Simulation summary

Fe3Co5B4 [Amm2, No. 38], +3% axial strain in the [010] direction by GGA-PBE => magnetic moment 0.91 μB/atom
ordered Al0.5InGa0.5O3 [R3, No. 146] by SevenNet-l3i5 (machine-learned potential) => shear modulus (Hill average) 77.76 GPa, Young's modulus (Hill average) 201.1 GPa, elastic constant C11 317.3 GPa, elastic constant C12 143.7 GPa, elastic constant C13 86.19 GPa, elastic constant C33 228.5 GPa
ordered Sn0.1Si0.4Ge0.5 [Cm, No. 8], +1.5% axial strain in the [010] direction by PET-OMat-S (machine-learned potential) => volume 23.5 Å³/atom
Al3PAs2 [I-4m2, No. 119] by HSE => calculated smallest direct gap 2.556 eV
ordered In0.5Al0.5N [P3m1, No. 156], P3m1 configuration, 12% heteroatomic pairs by HSE (remark: doubtful: it includes the strain energy of another functional's geometry) => energy relative to the P3m1 order with 25% unlike pairs 0.092 meV/atom
HfMo3N4 [P2/m, No. 10], +4.5% shear, axes [001] and [010] by r²SCAN => density of states within about 0.2 eV of the Fermi level 0.418 states/eV per atom, energy relative to the unstrained cell 15.90 meV/atom, shear stress 10.82 GPa
Na4TiP2O9 [Cmme, No. 67], +1% axial strain in the [001] direction by GGA-PBEsol => energy relative to the unstrained cell 0.313 meV/atom, uniaxial stress, positive in tension 0.786 GPa
Hf3TaNb2C6 [P-3m1], -2.4% biaxial strain in the (11-20) plane by GGA-PBE => strain normal to the (11-20) plane 1.338 %
TeSe3 [Cmmm, No. 65] by GGA-PBEsol => volume 23.8 Å³/atom
ordered Ba0.5Sr0.5HfO3 [P4/mmm, No. 123], P4/mmm configuration, 33% heteroatomic pairs by HSE06@PBE => calculated band gap 5.45 eV
Li3Pt [Fm-3m, No. 225] by LDA (VWN) => density of states within about 0.2 eV of the Fermi level 0.309 states/eV per atom, mean Fermi velocity 6.532 10⁵ m/s
YFeCu [Imma, No. 74] by GGA-PBE => volume 16.5 Å³/atom
KBiTi2O6 [Fm-3m, No. 225] by PET-MAD-S 1.6 (machine-learned potential) => volume 11.7 Å³/atom
Sb2SeTe2 [C2/m] by PBE+D3(BJ) => lattice constant a 15.00 Å, lattice constant b 4.142 Å, lattice constant c 9.353 Å, density 6.619 g/cm³, mean distance to the nearest neighbour 2.811 Å, β of the conventional cell 93.99 °
B2NP [P-6m2, No. 187] by PBE+D3(BJ) => calculated smallest direct gap 0.525 eV
Pb2HfGeN4 [Cm, No. 8], uniaxial ε_[100] = +3%, ε⊥ = 0 by MACE-MPA-0 (machine-learned potential) => energy relative to the unstrained cell 5.552 meV/atom, uniaxial stress, positive in tension 3.425 GPa
Y5CoSn3 [P63/mcm, No. 193] by GGA-PBE => largest spin moment on one atom 0.480 μB
bismuth(III) oxychloride, 2D slab by GGA-PBEsol => ionization potential 7.34 eV
H2CdO2 [P3m1, No. 156] by GW (G0W0@PBE) => calculated smallest direct gap 3.558 eV
KCaCO3F [P-6m2], -1% biaxial strain in the (0001) plane by vdW-DF-cx => electron effective mass 0.61 m_e
TaSbO5 [P2/m, No. 10], +2.4% biaxial strain in (001), no Poisson relaxation by GGA-PBEsol (remark: doubtful: the gap is so narrow that the bands may be inverted) => electron effective mass 0.25 m_e
ordered GaSe0.625S0.375 [P3m1, No. 156] by PET-OMat-S+D3(BJ) (machine-learned potential) (remark: without LO-TO splitting) => highest zone-center phonon 326 cm-1
Mn2AuZn [P4/mmm, No. 123], uniaxial ε_[001] = -2.25%, ε⊥ = 0 by GGA-PBE => mean distance to the nearest neighbour 2.672 Å, shortest distance from Mn to its first shell of neighbours 2.654 Å, longest distance from Mn to its first shell of neighbours 3.230 Å
SnWO5 [Pm, No. 6], +1.2% axial strain in the [001] direction by GGA-PBEsol => energy relative to the unstrained cell 0.281 meV/atom, uniaxial stress, positive in tension 0.921 GPa